Calculated properties

When neutral Co_Pd in Co2PdNi6 (C2/m) (36 atoms per supercell) is calculated with r2SCAN+rVV10, the density of states within about 0.4 eV of the Fermi energy is 1.012 states/eV per atom, the spin polarisation near the Fermi level is -72.18 %, the total magnetic moment per cell is 35.85 μB and the maximum local spin moment is 2.048 μB.
When TiV3C2AsP (Cm) is calculated with r²SCAN (remark: doubtful: the average over energy may be far from the value at the Fermi level itself, and can even change the other way), the density of states within about 0.4 eV of the Fermi energy is 0.392 states/eV per atom.